{"formula": "tetragonal Fe-Rh-Al compound Fe₇Rh₂Al", "sg": "No. 123", "xc": "PBEsol", "volume [Å^3/atom]": 11.8}
{"formula": "tetragonal LaCl₂F", "sg": "No. 87", "xc": "r²SCAN+rVV10", "volume [Å^3/atom]": 24.4}
{"formula": "monoclinic Na₂₁Sr₂O(CN₂)₁₁(NH₂)", "sg": "No. 8", "xc": "r²SCAN+rVV10", "volume [Å^3/atom]": 12.9}
{"formula": "trigonal manganese cobalt silicide MnCo₃Si₆", "sg": "No. 164", "xc": "r²SCAN", "volume [Å^3/atom]": 11.6}